First-principles data

- LaMnNi₃Al (P6̄m2): r2SCAN + spin-orbit coupling magneto-crystalline anisotropy energy density K_MCA -0.76 MJ/m³, magnetocrystalline energy -0.44 meV per magnetic atom, spin magnetization μ₀M 0.51 T
- Sr₃AgBi₃ (C2/m): r2SCAN+rVV10 PDOS(EF) of strontium 4d orbitals per eV per atom of Sr 0.071, PDOS(EF) of silver 4d orbitals per eV per atom of Ag 0.022, PDOS(EF) of bismuth 6s orbitals per eV per atom of Bi 0.007, PDOS(EF) of bismuth 6p orbitals per eV per atom of Bi 0.15
- La₄ON₂ (R3̄m): r2SCAN+rVV10 absorptive part of the interband relative permittivity at 0.5 eV 44, absorptive part of the interband relative permittivity at 0.75 eV 43, absorptive part of the interband relative permittivity at 1 eV 25, absorptive part of the interband relative permittivity at 1.25 eV 17, absorptive part of the interband relative permittivity at 1.5 eV 8.5, absorptive part of the interband relative permittivity at 2 eV 4.0
- Sr₂Pd₃PtGe₄ (P4̄m2): r²SCAN modulus of elasticity in shear 32.0 GPa, tensile modulus 86.3 GPa, Poisson ratio 0.35, ρ 8.24 g cm⁻³, bulk modulus 95.2 GPa, universal anisotropy factor AU 0.89
- CoHPO₃·H₂O (Pca2₁): r2SCAN+U+rVV10 avg. Bader vol. (Co) 9.2 Å3, avg. Bader vol. (H) 4.4 Å3, avg. Bader vol. (P) 3.6 Å3, avg. Bader vol. (O) 15.2 Å3
- Fr₂CuNbS₄ (Fddd): r2SCAN+rVV10 distance to the convex hull 0.0 meV/atom, ρ 4.90 g cm⁻³, formation energy per atom including spin-orbit coupling -1.264 eV atom⁻¹
- Sc₆Al₂ON (Fm3̄m): r²SCAN first-neighbor distance r(Sc–N) 2.18 Å, first-neighbor distance r(Sc–O) 2.21 Å, first-neighbor distance r(Sc–Al) 3.10 Å
- LiYb₂F₇ (Cmm2): r2SCAN shifted to the HSE06 gap n (E ∥ a, λ = 589 nm) 1.36, nb(589 nm) 1.37, n (E ∥ c, λ = 589 nm) 1.37